Computed values

With PBE, we obtain for ZrVMo (Imma) a formation enthalpy of -0.11 eV/atom.